Formula & Symmetry & Method & Hole mass in the lightest direction [mₑ] & Hole mass in the heaviest direction [mₑ] & Density-of-states mass of the holes [mₑ] & Holes' distance to the next band at their edge [eV] & Holes' least distance to the next band, among the states near their edge [eV] & Distance from the holes' edge to the other spin's [eV] \\
\hline
ScCdAsSe & P3m1 & r2SCAN & 0.28 & 1.22 & 0.75 & 0.00 & 0.00 & 0.00 \\